Compound	Space group	Method	Remark	Result
Al1 Au2 Cu4	I4/mmm	DFT (r2SCAN)	-	main component Vzz of the EFG tensor at Au 17.7 ×10²¹ V/m²; EFG asymmetry parameter η at the Au site 0.34
NbAs(001)/YB12(100) junction	-	r²SCAN+rVV10	the work of separation and contact potential missed their lab checks	separation work 2.85 J/m^2